[r2SCAN on r2SCAN+rVV10 geometries] bare m-ZrO2(-111) surface, surface Zr atom (bonded to 6 O and H; 1.4 Å below the adsorbate-free surface's top heavy atom; one of 3 alike) beside intact adsorbed Si2H6, areal coverage of 0.75 per square nanometer (remark: at best metastable, as a reacted form is lower): net Bader charge of the zirconium atom in the ground state = 2.61 e, spread of the Zr 3d5/2 initial-state shifts across like atoms (highest minus lowest) = 0.24 eV